Simulation summary

We ran rVV10 on a bismuth substitutional on tungsten in Nb1 Se3 Te1 W1 (P3m1, no. 156) (substituted fraction x = 1/4) (remark: doubtful: the average over energy may be far from the value at the Fermi level itself, and can even change the other way) and found that its density of states within about 0.4 eV of the Fermi level is 0.562 states/eV per atom.